Pb2Zn2Se3Te (C2) by HSE06 → electron effective mass m* 0.43 m_e
ordered Cd0.6Mg0.4Se (#44) by HSE06 → V/N 27.9 Å³/atom